First-principles data

SnZrO4 (C2/c, #15)
functional: DFT (r2SCAN)
nearest neighbours (Sn–O): 1.99 Å
nearest neighbours (Zr–O): 2.10 Å

ZrCu2Te3 (P2_1/m, #11)
functional: r2SCAN+rVV10
nearest neighbours (Cu–Te): 2.62 Å
nearest neighbours (Zr–Te): 2.73 Å

TiCrIn2F8 (P-1, #2)
functional: r2SCAN+U+rVV10
nearest neighbours (Ti–F): 1.90 Å
nearest neighbours (Cr–F): 1.91 Å
nearest neighbours (In–F): 2.42 Å

GaIrZr4 (P4/mcc, #124)
functional: DFT (r2SCAN)
nearest neighbours (Zr–Ir): 2.80 Å
nearest neighbours (Ga–Ga): 2.81 Å

C13H12Br2N2OZn (P-1)
functional: r2SCAN+rVV10
nearest neighbours (H–C): 1.08 Å
nearest neighbours (N–C): 1.30 Å
nearest neighbours (N–O): 1.30 Å
nearest neighbours (C–C): 1.39 Å
nearest neighbours (Zn–O): 2.00 Å
nearest neighbours (Zn–Br): 2.32 Å

Cs6Bi4O9 (P-1)
functional: DFT (r2SCAN)
nearest neighbours (Bi–O): 2.01 Å
nearest neighbours (Cs–O): 2.85 Å

Sn2PtFeTa2 (I-42d, #122)
functional: DFT (r2SCAN)
nearest neighbours (Ta–Fe): 2.58 Å
nearest neighbours (Fe–Sn): 2.59 Å
nearest neighbours (Pt–Sn): 2.69 Å

V4Ga2C (Fd-3m)
functional: DFT (r2SCAN)
nearest neighbours (V–C): 2.12 Å
nearest neighbours (V–Ga): 2.48 Å

NiP4 (P21/c)
functional: DFT (r2SCAN)
nearest neighbours (P–P): 2.21 Å
nearest neighbours (Ni–P): 2.30 Å

Pt3Cu3In2 (Pmmm)
functional: DFT (r2SCAN)
nearest neighbours (Cu–In): 2.74 Å
nearest neighbours (Pt–Cu): 2.74 Å
nearest neighbours (Pt–In): 2.75 Å

SnSbTeSe2 (P2_1/m, #11)
functional: r2SCAN+rVV10
nearest neighbours (Sn–Se): 2.73 Å
nearest neighbours (Sb–Se): 2.74 Å
nearest neighbours (Sb–Te): 3.05 Å

CrFeCoSi (F-43m)
functional: DFT (r2SCAN)
nearest neighbours (Cr–Co): 2.41 Å
nearest neighbours (Cr–Fe): 2.41 Å
nearest neighbours (Fe–Si): 2.41 Å